{"compound": "initially bare Al(111), after adsorbing 3.6 I per nm²", "system": "removal of one surface atom as AlI3(g), 0.83 nm² cell", "method": "rev-vdW-DF2//r2SCAN+rVV10", "remark": "not checked against measurements; an upper bound", "energy cost of removal at the easiest site found, with any ligands abstracted from the surface [eV]": 1.95}
{"compound": "hcp Ru(0001) / D022 Al3Hf(112) junction", "system": "written bottom/top, 14:3 surface unit cells matched, mismatch strain up to 2.9%, each crystal twisted by 25° from the previous one (close-packed rows)", "method": "PBEsol + spin-orbit coupling + Landauer transport", "remark": "the same calculation in r2SCAN missed its lab check on sharp joins of pure metals; an idealized interface", "area-specific resistance [fΩ m²]": 2.35, "⟨R⟩ for electrons impinging from the bottom Ru lead [%]": 83.8, "average reflection probability of electrons arriving from the overlying Al3Hf [%]": 42.3, "areal Landauer conductance [×10¹⁵ S/m²]": 0.2687}